the reactant complex of the gas-phase abstraction MoH2(EtCp)2 + CH3 → MoH2(cyclo[C(CHCH3)CHCHCHCH])(EtCp) + CH4, doublet
functional: ωB97M-V//ωB97X-D3(BJ)
remark: not checked against measurements
relative enthalpy at 298 K (vs. separated reactants): -4.3 kJ mol⁻¹

product complex of the gas-phase ligand exchange Zr(N(CH3)2)4 + Si2H6 → ZrH(N(CH3)2)3 + CH3N(CH3)SiH2SiH3, singlet state
functional: PW6B95-D3(BJ)//ωB97X-D3(BJ)
remark: not checked against measurements
relative enthalpy at 298 K (vs. separated reactants): -11.6 kJ mol⁻¹

product complex of the gas-phase abstraction Co(tmeda)Cl2 + OH → Co(CH3N(CH2)CH2CH2N(CH3)CH3)Cl2 + H2O, triplet; tmeda: tetramethylethylenediamine
functional: PW6B95-D3(BJ)//ωB97X-D3(BJ)
remark: not checked against measurements; spin-contaminated
relative enthalpy at 298 K (vs. separated reactants): -187.1 kJ mol⁻¹

gas-phase pre-insertion complex of IrCl(CO)3 and SiF2 leading to Ir(SiClF2)(CO)3, singlet state
functional: PW6B95-D3(BJ)//ωB97X-D3(BJ)
remark: not checked against measurements
relative enthalpy at 298 K (vs. separated reactants): -72.8 kJ mol⁻¹

reactant complex of the gas-phase abstraction Cu(acac)2 + NH2 → Cu(CH3C(O)CHC(CH2)O)(acac) + NH3, triplet; acac: acetylacetonate
functional: r²SCAN-D4//ωB97X-D3(BJ)
remark: not checked against measurements
relative enthalpy at 298 K (vs. separated reactants): -16.6 kJ mol⁻¹

pre-reaction complex of the gas-phase protolysis WBr5 + HCOOH → W(HCOO)Br4 + HBr, doublet spin state
functional: ωB97M-V//ωB97X-D3(BJ)
remark: not checked against measurements; strong spin-orbit coupling is left out
relative enthalpy at 298 K (vs. separated reactants): -74.8 kJ mol⁻¹

the reactant complex of the gas-phase oxygen transfer Rh(hfac)(CO) + N2O → RhO(hfac)(CO) + N2, singlet; hfac: hexafluoroacetylacetonate
functional: r²SCAN-D4//ωB97X-D3(BJ)
remark: not checked against measurements
relative enthalpy at 298 K (vs. separated reactants): -118.1 kJ mol⁻¹

reactant-side complex in the gas-phase protolytic ligand exchange InF3 + CH3CH(CH3)OH → In(CH3CH(CH3)O)F2 + HF, singlet state
functional: PBE0-D3(BJ)//ωB97X-D3(BJ)
remark: not checked against measurements
relative enthalpy at 298 K (vs. separated reactants): -117.7 kJ mol⁻¹

reactant complex of the gas-phase ligand exchange Sn(N(CH3)2)4 + Zn(C2H5)2 → Sn(N(CH3)2)3(C2H5) + Zn(N(CH3)2)(C2H5), singlet state
functional: PW6B95-D3(BJ)//ωB97X-D3(BJ)
remark: not checked against measurements
relative enthalpy at 298 K (vs. separated reactants): -48.7 kJ mol⁻¹

intermediate in the gas-phase ligand-exchange reaction GaH(CH3)2 + BH3 → GaH2(CH3) + BH2CH3, in the singlet state, with the new bonds and those yet to be cleaved
functional: PBE0-D3(BJ)//ωB97X-D3(BJ)
remark: not checked against measurements
relative enthalpy at 298 K (vs. separated reactants): -125.2 kJ mol⁻¹

the reactant complex of the gas-phase insertion WOCl4 + SiHCl → WO(SiHCl2)Cl3, singlet
functional: ωB97M-V//ωB97X-D3(BJ)
remark: not checked against measurements
relative enthalpy at 298 K (vs. separated reactants): -68.1 kJ mol⁻¹

post-reaction complex of the ligand exchange NbF5 + GeH4 → NbHF4 + GeH3F in the gas phase, singlet state
functional: ωB97M-V//ωB97X-D3(BJ)
remark: not checked against measurements
relative enthalpy at 298 K (vs. separated reactants): 57.3 kJ mol⁻¹

product complex of the gas-phase ligand exchange Ru(acac)2(CO)2 + AlCl3 → Ru(acac)Cl(CO)2 + Al(acac)Cl2, singlet; acac: acetylacetonate
functional: ωB97M-V//ωB97X-D3(BJ)
remark: not checked against measurements
relative enthalpy at 298 K (vs. separated reactants): -205.4 kJ mol⁻¹

the reactant complex of the gas-phase protolysis MoH3Cl + H2 → MoH4 + HCl, triplet
functional: r²SCAN-D4//ωB97X-D3(BJ)
remark: not checked against measurements
relative enthalpy at 298 K (vs. separated reactants): -46.6 kJ mol⁻¹

reactant complex of the gas-phase abstraction Co(tmeda)Cl2 + Cl → Co(CH3N(CH3)CH2CHN(CH3)CH3)Cl2 + HCl, triplet; tmeda: tetramethylethylenediamine
functional: PW6B95-D3(BJ)//ωB97X-D3(BJ)
remark: not checked against measurements
relative enthalpy at 298 K (vs. separated reactants): -112.0 kJ mol⁻¹

reactant complex of the gas-phase ligand exchange Mo((CH3)3CN)2Cl2 + SiH3N(CH3)2 → Mo((CH3)3CN)2(N(CH3)2)Cl + SiH3Cl, singlet state
functional: PBE0-D3(BJ)//ωB97X-D3(BJ)
remark: not checked against measurements
relative enthalpy at 298 K (vs. separated reactants): -46.0 kJ mol⁻¹

the reactant complex of the gas-phase oxygen transfer CuI + N2O → CuOI + N2, singlet
functional: PBE0-D3(BJ)//ωB97X-D3(BJ)
remark: not checked against measurements
relative enthalpy at 298 K (vs. separated reactants): -84.7 kJ mol⁻¹

encounter complex of the gas-phase O transfer RuCl2(CO)2 + N2O → RuOCl2(CO)2 + N2, singlet state
functional: PBE0-D3(BJ)//ωB97X-D3(BJ)
remark: not checked against measurements
relative enthalpy at 298 K (vs. separated reactants): -39.1 kJ mol⁻¹

the reactant complex of the gas-phase protolysis MoF5 + (CH3)3CNH2 → Mo((CH3)3CNH)F4 + HF, doublet
functional: PW6B95-D3(BJ)//ωB97X-D3(BJ)
remark: not checked against measurements
relative enthalpy at 298 K (vs. separated reactants): -150.1 kJ mol⁻¹

reactant complex of the gas-phase protolysis Rh(acac)(cod) + CH3CH(CH3)OH → Rh(CH3CH(CH3)O)(cod) + Hacac, singlet; Hacac: acetylacetone (enol), acac: acetylacetonate, cod: 1,5-cyclooctadiene
functional: ωB97M-V//ωB97X-D3(BJ)
remark: not checked against measurements
relative enthalpy at 298 K (vs. separated reactants): -35.7 kJ mol⁻¹

post-reaction complex of the ligand exchange RuOF4 + TiCl4 → RuOClF3 + TiCl3F in the gas phase, singlet state
functional: ωB97M-V//ωB97X-D3(BJ)
remark: not checked against measurements
relative enthalpy at 298 K (vs. separated reactants): -74.5 kJ mol⁻¹

product complex of the gas-phase ligand exchange Ir(hfac)(CO)2 + Al(CH3)3 → Ir(CH3)(CO)2 + Al(hfac)(CH3)2, singlet; hfac: hexafluoroacetylacetonate
functional: r²SCAN-D4//ωB97X-D3(BJ)
remark: not checked against measurements
relative enthalpy at 298 K (vs. separated reactants): -191.1 kJ mol⁻¹

post-reaction complex of the gas-phase protolysis IrF6 + CH3SH → Ir(CH3S)F5 + HF, 2S + 1 = 4
functional: PW6B95-D3(BJ)//ωB97X-D3(BJ)
remark: not checked against measurements; strong spin-orbit coupling is left out
relative enthalpy at 298 K (vs. separated reactants): -158.8 kJ mol⁻¹

product complex of the gas-phase reaction Hf(CH3O)(MeCp)2(CH3) + SiH(NH2)3 → HfH(MeCp)2(CH3) + Si(NH2)3(OCH3), singlet; second reactant: a molecular model of a hydride on nitride; surface modeled: silicon nitride
functional: ωB97M-V//ωB97X-D3(BJ)
remark: not checked against measurements
relative enthalpy at 298 K (vs. separated reactants): -4.8 kJ mol⁻¹

an intermediate of the gas-phase silylation Ni(CH2CHCH2)Cp + Si2Cl6 → Ni(SiCl3)Cp + SiCl3CH2CHCH2, singlet, whose only reacting bonds are the old Ni-C and the new Ni-Si
functional: ωB97M-V//ωB97X-D3(BJ)
remark: not checked against measurements
relative enthalpy at 298 K (vs. separated reactants): -26.9 kJ mol⁻¹

the product complex of the gas-phase ligand exchange TaBr5 + Al(N(CH3)2)3 → Ta(N(CH3)2)Br4 + Al(N(CH3)2)2Br, singlet
functional: PBE0-D3(BJ)//ωB97X-D3(BJ)
remark: not checked against measurements
relative enthalpy at 298 K (vs. separated reactants): -210.6 kJ mol⁻¹

the product complex of the gas-phase ligand exchange AlH(CH3)2 + SnCl4 → AlH(CH3)Cl + Sn(CH3)Cl3, singlet
functional: r²SCAN-D4//ωB97X-D3(BJ)
remark: not checked against measurements
relative enthalpy at 298 K (vs. separated reactants): -155.7 kJ mol⁻¹

reactant complex of the gas-phase protolysis NbH3Cp2 + HCOOH → NbH3(HCOO)Cp + CpH, singlet state
functional: r²SCAN-D4//ωB97X-D3(BJ)
remark: not checked against measurements
relative enthalpy at 298 K (vs. separated reactants): -38.6 kJ mol⁻¹

intermediate in the gas-phase ligand-exchange reaction Sn(CH3)Cl + Al(CH3)3 → Sn(CH3)2 + Al(CH3)2Cl, in the singlet state, with the new bonds and those yet to be cleaved
functional: r²SCAN-D4//ωB97X-D3(BJ)
remark: not checked against measurements
relative enthalpy at 298 K (vs. separated reactants): -95.2 kJ mol⁻¹

gas-phase adduct of Ru(CO)3 with HBr preceding oxidative addition to form RuHBr(CO)3, singlet state
functional: PW6B95-D3(BJ)//ωB97X-D3(BJ)
remark: not checked against measurements
relative enthalpy at 298 K (vs. separated reactants): -71.5 kJ mol⁻¹

the reactant complex of the gas-phase abstraction Ru(cymene)(chd) + OH → Ru(cyclo[CH2CHCHCHCHCH])(cymene) + H2O, doublet; chd: 1,3-cyclohexadiene, cymene: p-cymene
functional: r²SCAN-D4//ωB97X-D3(BJ)
remark: not checked against measurements
relative enthalpy at 298 K (vs. separated reactants): -160.6 kJ mol⁻¹

pre-reaction complex of the gas-phase protolysis Nb(NH2)3Cl2 + NH3 → Nb(NH2)4Cl + HCl, singlet state
functional: r²SCAN-D4//ωB97X-D3(BJ)
remark: not checked against measurements
relative enthalpy at 298 K (vs. separated reactants): -79.1 kJ mol⁻¹